near-interface V_P-F defect in an Al2O3/In-terminated InP(001) stack, 2.0 Å into the InP from interface 1, its upper cation-terminated (001) face against Al2O3 / DFT-HSE06 (remark: one site in one model; its depth differs with its charge) / total spin magnetization in charge state +1: 1 μ_B / d_min of the F atom (bond to In, q = +1): 2.194 Å / net atomic charge on the F atom from IAO population analysis, charge state +1: -0.55 e / highest Hirshfeld atomic spin density, on P, q = +1: 0.68 μ_B
As2Se3 in the amorphous state, reaction As-Se + HCl → As-Cl + H-Se of one molecule with one As-Se bond, attack at the As of one AsSe3 unit, 2.41 Å bond taken as typical, leaving Se shared by 2 As with a bridging angle of 93° / PBE0-D3(BJ) on r2SCAN+rVV10 geometries (remark: the same calculation in r2SCAN+rVV10 missed its lab check on reaction energies; a learned potential made the glass) / ΔE_rxn (vs. free molecule + empty glass, negative = favourable): 0.30 eV
rock-salt MgO with 6 Be for Mg in 16 formula units, one quasi-random cell, stress-free, space group P1, pseudocubic axes a ≤ b ≤ c, single domain at 0 K and fixed strain / DFT (LDA) (remark: not checked against measurements; the rock-salt cell is probably only metastable; the rock-salt cell is far from its ideal form; r2SCAN+rVV10 misses the rise in permittivity seen in real (Be,Mg)O films) / dielectric constant along b between fields of ±1 MV/cm: 14.6 / induced polarization ΔPb at 1 MV/cm (E ∥ b, polarity with the weaker response): 1.19 μC cm⁻² / energy storage density at 1 MV/cm along b, in the stiffer direction: 0.59 J/cm³ / b-axis polarization induced by a 1 MV/cm field of the softer polarity: 1.22 μC cm⁻² / stored energy density ∫E dP from 0 to 1 MV/cm along b, on the softer side of the P–E curve: 0.61 J/cm³
monoclinic (P21/c) HfO2 where Al and Gd occupy 6.25% and 6.25% of the cation sites and compensating vacancies occupy 3.12% of the O sites, fully relaxed, single Hf28Al2Gd2O62 SQS / r2SCAN+rVV10 (remark: not checked against measurements; the polar phase is strongly distorted) / total energy relative to the ferroelectric orthorhombic phase (Pca21): -26.8 meV per formula unit
dissociation of adsorbed HCOOH into CHOH* and O* on Ru(10-15) carrying 0.6 p-cymene per nm², 1.69 nm² cell, cymene: p-cymene / harmonic transition-state theory on rev-vdW-DF2 (remark: this method missed its lab check on clean surfaces' barriers; the barrier may be far too high, as the path may not begin at the reactant's lowest pose; the search may have missed a lower arrangement of the layer; any barrier to entering the layer is left out) / log10 γ (reaction probability per gas-phase collision with the surface, no blocking by the layer, 300 °C): -0.3
single phosphorus atom on the (0001) face of osmium / r2SCAN+rVV10 (remark: not checked against measurements) / adatom adsorption energy, E_ads = E(slab+atom) − E(slab) − E(atom): -5.849 eV
the aqueous cleavage of the Si-N bond of Si(NH2)(OH)2-NH2 (a cluster model of silicon nitride) by HF with HCl, 3 further explicit waters, etchant at 1 mol/L, its parts already together, associative path / PBE0-D3(BJ)/SMD//B3LYP-D4 (remark: this method missed its lab check) / relative Gibbs energy of intermediate 3 (adduct, 25 °C, separated reactants = 0): -108.9 kJ mol⁻¹ / Gibbs free energy of the fourth transition state (Si-N bond cleavage) relative to the separated reactants at 25 °C: -67.9 kJ mol⁻¹ / Gibbs energy ΔG of the post-reactive complex relative to the reactants at infinite separation (25 °C): -145.8 kJ mol⁻¹
amorphous In-Ga-Zn-O (In:Ga:Zn = 2:1:3), O atom (bonded to 2 In and 1 Zn; 3.75 Å from the defect) at an O vacancy holding two H (charge +2; as one H on metal and a hydroxyl; the missing O was bonded to 4 In; nearest metals In at 2.2 Å, In at 2.2 Å, In at 2.5 Å, Zn at 3.0 Å and In at 3.1 Å) / HSE06 on r2SCAN geometries (remark: such values missed their lab check; a learned potential made the glass; includes a lasting rearrangement of the glass) / nuclear quadrupole coupling constant C_Q of ¹⁷O: -3.99 MHz
clean InP(110) surface, C atom (in C6H18HfN3; bonded to 3 H and N; one of 6 alike) of the adsorbed product of the step Hf(NMe2)4 → Hf(NMe2)3* + NMe2*, 0.68 nm⁻² coverage / PBEsol ΔSCF on r2SCAN+rVV10 geometries (remark: not checked against measurements; the product may have lower forms) / C 1s CLS referenced to C bonded to 3 H and N in free Hf(NMe2)4, average of 8 like atoms: -0.01 eV
homogeneous gas reaction in which Sc(C2H5)Br2 and Zn(C2H5)2 swap ligands to yield Sc(C2H5)2Br and Zn(C2H5)Br / ωB97X-D3(BJ) / distance between the Sc and Br atoms of the reacting bond in the first reactant: 2.45 Å / MBO of the reacting Sc–Br bond in reactant 1: 1.01 / Sc Hirshfeld charge (first reactant): 0.55 e / length of the reacting Zn–C bond in the second reactant: 1.96 Å / BO_Mayer(Zn–C) of the reacting bond in reactant 2: 0.97 / Hirshfeld charge on Zn in the second reactant: 0.48 e
Al3Zr [I4/mmm], suspended (110)-oriented film, 1.27 nm in thickness,, D0_23 structure, 9-layer slab, both surfaces Al-terminated / PBEsol on rescaled r2SCAN geometries (remark: not checked against measurements) / energy ΔE above the bulk crystal at T = 0 K with Al metal as the reservoir for atoms in excess of stoichiometry: 0.228 eV atom⁻¹ / E_excess/A_nominal at 0 K (surplus atoms vs. metallic Al): 1.36 J/m2
zircon-type HfSiO4, complex of interstitial H and an O-site vacancy, charge state +1 / DFT-r2SCAN (remark: such values missed their lab check; the H fills the vacancy; the frozen core may make Si's shifts 10 to 20% too large) / defect-induced change in the 2p binding energy of one silicon atom 1.6 Å from the center of the defect (initial-state model, relative to the perfect crystal): 0.57 eV / defect-induced change in the 2p binding energy of one silicon atom 3.2 Å from the center of the defect (initial-state model, relative to the perfect crystal): 0.34 eV / defect-induced change in the 2p binding energy of one silicon atom 4.0 Å from the center of the defect (initial-state model, relative to the perfect crystal): 0.47 eV
HCl adsorbed on Si-terminated IrSi(011) (axes b < a < c) precovered with 5.1 OH per nm², surface cell area 1.57 nm² / rev-vdW-DF2 (remark: this method missed its lab check on clean surfaces) / adsorption energy (negative values indicate binding): -0.45 eV / coverage-induced change in adsorption energy from the clean surface (positive if weaker): -0.11 eV
wurtzite ZnO:Ce with 2.08% cation-site substitution and 2.08% of cation sites vacant for charge compensation, fully relaxed, single Zn46CeO48 SQS / DFT-r2SCAN (remark: not checked against measurements) / stiffened longitudinal acoustic velocity along c: 6.33 km/s
fluorine-passivated Si(100)-2×1 surface with a single F on every dimer atom, surface Si atom (bonded to F and 2 Si, and to F of the adsorbate; 1.5 Å below the adsorbate-free surface's top heavy atom) beside reacted ClF3 (split into Cl (on Si) and 3 × F (on Si)), 0.85 nm⁻² coverage / HSE06 ΔSCF on r2SCAN+rVV10 geometries (remark: other products may be lower) / Si 2p3/2 BE (vs. E_vac of the adsorbate-free surface, one-point calibration to experiment): 107.87 eV / Si 2p3/2 CLS relative to the substrate component: 2.14 eV
amorphous In-Ga-Zn-O (In:Ga:Zn = 1:4:1), Zn atom (bonded to 4 O at 1.94 to 2.17 Å), sample 4, generated by quenching, no defect introduced / HSE06 on r2SCAN geometries (remark: such values missed their lab check; a learned potential made the glass) / C_Q (e²qQ/h) of ⁶⁷Zn: 21.0 MHz
Ir [Fm-3m], random substitution of iridium by tantalum, concentration of 12.0 per 100 host sites / DFT-PBEsol / r.m.s. atomic displacement √⟨u²⟩ relative to the lattice sites: 0.05 Å / greatest principal strain in any simulation cell with respect to the perfect crystal of equal volume, uncertain by ≤2 points: 0.1 %
amorphous In-Ga-Zn-O (In:Ga:Zn = 3:1:1), O atom (bonded to 3 In and 1 Ga; 3.96 Å from the defect) at an O vacancy holding two H (charge +2; as one H on metal and a hydroxyl; the missing O was bonded to 2 In and 1 Ga; nearest metals Ga at 1.7 Å, In at 2.3 Å, In at 2.9 Å, In at 3.3 Å and Zn at 3.4 Å) / HSE06 on r2SCAN geometries (remark: such values missed their lab check; a learned potential made the glass; includes a lasting rearrangement of the glass) / nuclear quadrupole coupling constant C_Q of ¹⁷O: -2.52 MHz
4H-SiC, complex of a B-on-C substitution and an As-on-Si substitution, on the quasi-cubic site of C and the quasi-cubic site of Si, net spin 1 μB at charge +1 and 0 μB at charge 0 / HISS (remark: this method missed its lab check) / trap level Et − Ev (+1/0): 0.26 eV / trap depth Ec − Et (+1/0): 3.42 eV
HfZrO4 [P2_1], interstitial Cr, alloy with ordered site occupancies / DFT-HSE06 (remark: a lower state may be missing; less sure for a partly filled d or f shell; the host's gap may be too narrow; this method missed its lab check) / trap level Et − Ev (+1/-1): 4.60 eV / trap depth Ec − Et (+1/-1): 1.13 eV / trap level Et − Ev (-1/-2): 5.09 eV / trap depth Ec − Et (-1/-2): 0.64 eV
thermal ALD of PtSi on Si-terminated PtSi(011) (axes b < a < c) from Pt(CH3)2(cod), then SiH2I2, doses: 10 Pa for 2 s then 100 Pa for 10 s, with 5 s purges, cod: 1,5-cyclooctadiene / a mean-field microkinetic model on optB88-vdW//rev-vdW-DF2 (worse than guessing on published processes) (remark: this model missed its lab check; growth from the precursor alone may be false; the model has no sink for the precursor's carbon, so any that stays limits growth; some by-products' volatility is assumed; saturation is unsure, as dense layers rebuild the surface; no growth of PtSi; that may be false, as this functional puts deposition too far uphill) / net growth per cycle of platinum at a deposition temperature of 200 °C: 0.00 atoms/nm² / net growth per cycle of silicon at a deposition temperature of 200 °C: 0.00 atoms/nm²
alpha-quartz GeO2 [P3_121], complex of a Si-on-Ge substitution and a Si-on-Ge substitution, charge 0, C1 symmetry, local vibrational mode: the 8th highest of 16, in a phonon gap / DFT-r2SCAN (remark: its lab check passed, but had no case like this) / ω_harm: 669 cm-1 / ω_harm (both defect Si atoms as ³⁰Si instead of ²⁸Si): 661 cm-1 / harmonic LVM frequency with one ¹⁶O located 1.63 Å from the defect Si replaced by ¹⁸O: 660 cm-1
HfO2/SiO2 on Si0.75Ge0.25(001) strained to Si, Si vacancy with added 3 H (charge 0; spin moment 1 μB; 2.9 Å into the Si0.75Ge0.25 from the Si0.75Ge0.25/SiO2 interface at the channel's upper face; nearest its centre are H at 1.0 Å, H at 1.2 Å and H at 1.2 Å) in a stack / PBEsol on HSE06 geometries (remark: atoms' shifts narrowly missed their lab check; one small model of the interface; the alloy is an ordered stand-in) / initial-state Ge 2p BE with the defect minus that without it, for one atom 3.9 Å from the defect center: -0.03 eV / initial-state Si 2p BE with the defect minus that without it, for one atom 3.9 Å from the defect center: 0.04 eV / initial-state contribution to the defect-induced Si 2p binding-energy shift ΔEB, averaged over 2 atoms at a distance of 4.0 Å from the defect center: -0.06 eV / initial-state Ge 2p BE with the defect minus that without it, for one atom 4.1 Å from the defect center: -0.02 eV / initial-state contribution to the defect-induced Si 2p binding-energy shift ΔEB, averaged over 3 atoms at a distance of 4.1 Å from the defect center: -0.07 eV / initial-state Si 2p BE with the defect minus that without it, for one atom 4.3 Å from the defect center: -0.12 eV
Ruddlesden-Popper Sr4Ti3O10 with Ti-site Sn substitution (x = 2/2 per formula unit), lowest arrangement found, stress-free, space group Cmce, the ideal Ruddlesden-Popper cell's axes a ≤ b / PBEsol on r2SCAN+rVV10 geometries (remark: not checked against measurements; the Ruddlesden-Popper cell can't hold tilts that may lower it; functionals give different space groups) / site-averaged aa component of the Sn Born effective charge tensor: 4.20 e / mean Born charge of tin in the b direction: 4.20 e / ⟨Z*cc⟩ of Sn: 4.98 e / site-averaged aa component of the O Born effective charge tensor: -2.79 e / mean Born charge of oxygen in the b direction: -2.79 e / ⟨Z*cc⟩ of O: -2.67 e
amorphous In-Ga-Zn-O (In:Ga:Zn = 4:1:1), nearest metal to an H on metal at an O vacancy holding one H (charge +1) / LAK on r2SCAN geometries (remark: such values missed their lab check, which had only other elements; a learned potential made the glass; some sites include a lasting rearrangement of the glass) / average magnitude of C_Q = e²qQ/h for ¹¹⁵In over 14 sites where the species is In: 222 MHz / lowest absolute value of C_Q(¹¹⁵In) across 14 sites occupied by indium: 66 MHz / largest ¹¹⁵In NMR quadrupolar coupling magnitude C_Q among 14 sites where the atom in question is indium: 385 MHz / variability (1 SD) in the magnitude of the ¹¹⁵In QCC (C_Q) across 14 In-occupied sites: 95 MHz / size of the quadrupole coupling C_Q of ¹¹⁵In, mean over the 6 sites where it's bonded to 4 O and 1 H: 286 MHz / size of the quadrupole coupling C_Q of ¹¹⁵In, mean over the 8 sites where it's bonded to 5 O and 1 H: 174 MHz
gaseous AuMe(PF3), name: methyl(trifluorophosphine)gold / G0W0@ωB97X-D3(BJ)//ωB97X-D3(BJ) (remark: not checked against measurements) / binding energy of occupied level 7 counted down from the HOMO, degenerate levels counted once: 17.1 eV / binding energy of occupied level 8 counted down from the HOMO, degenerate levels counted once: 18.2 eV / binding energy of occupied level 9 counted down from the HOMO, degenerate levels counted once: 19.6 eV / binding energy of occupied level 10 counted down from the HOMO, degenerate levels counted once: 20.3 eV / binding energy of occupied level 11 counted down from the HOMO, degenerate levels counted once: 21.4 eV / binding energy of occupied level 12 counted down from the HOMO, degenerate levels counted once: 23.4 eV
the reaction Rh(CH2CHCH2)(CO)2* → Rh(CH2CHCH2)(CO)* + CO* on Si-terminated MnP-type RhSi(011) (axes b < a < c) precovered with 3.8 N(CH3)2 per nm², 1.58 nm² cell / harmonic transition-state theory on rev-vdW-DF2 (remark: this method missed its lab check on clean surfaces' barriers; may be too fast, as any rise to the separated fragments isn't counted) / log10(k1/s⁻¹), forward step, T = 200 °C: 4.3 / log10(k1/s⁻¹), forward step, T = 300 °C: 5.9 / log10(k1/s⁻¹), forward step, T = 400 °C: 7.0 / log10 γ (reaction probability per gas-phase collision with the surface, no blocking by the layer, 300 °C): 0.0
a-GaZnO (Ga:Zn = 5:1), O atom (bonded to 3 Ga; 2.70 Å from the defect) at an O vacancy holding one H (charge +1; as H on metal; the missing O was bonded to 2 Ga and 1 Zn; nearest metals Ga at 2.0 Å, Ga at 2.0 Å, Zn at 2.6 Å, Ga at 3.1 Å and Ga at 3.3 Å) / LAK on r2SCAN geometries (remark: such values missed their lab check; a learned potential made the glass) / nuclear quadrupole coupling constant C_Q of ¹⁷O: 4.46 MHz
Al(CH3CH(CH2)CH3)3 adsorbed on Al-terminated θ-CuAl2(001) precovered with 1.6 Me-amd per nm², 1.83 nm² cell, Me-amd: N,N'-dimethylacetamidinate / rev-vdW-DF2 (remark: this method missed its lab check on clean surfaces) / adsorption energy (negative values indicate binding): -1.47 eV
inverse spinel Zn2SnO4 [P4_122], Se-on-O substitution, Wyckoff site 8d, coordinated by 3 Zn and 1 Sn at an average distance of 2.04 Å / DD-RSH-CAM / nearest-neighbour Se–O distance, charge state +4: 1.77 Å / Se off-site displacement, q = +4: 1.72 Å / nearest-neighbour Se–O distance, charge state +2: 1.85 Å / Se off-site displacement, q = +2: 0.66 Å / nearest-neighbour Se–Zn distance, charge state 0: 2.34 Å / Se off-site displacement, q = 0: 0.35 Å
Mg- and Mo-codoped o-HfO2 (Pca2₁), Mg at 3.12% and Mo at 3.12% of the cation sublattice, zero external stress, one Hf30MgMoO64 SQS supercell, one domain, index 1 for the long axis and 3 for the polar axis, pointing along P relative to fluorite / r2SCAN+rVV10 (remark: not checked against measurements) / d33 piezoelectric coefficient: -2.0 pm/V / d31 piezoelectric coefficient: -4.3 pm/V / d32 piezoelectric coefficient: -1.8 pm/V / d15 piezoelectric coefficient: -3.3 pm/V / d24 piezoelectric coefficient: 7.1 pm/V / thin-film piezoelectric coefficient d33,f along c, substrate-clamped: -3.75 pm/V
RuSi [Pm-3m], Ta diffusion via vacancies, substituting for Ru, as a complex with a vacant Ru site / DFT-r2SCAN (remark: this method missed its lab check; an upper bound) / activation energy of diffusion at a fixed vacancy concentration: 3.42 eV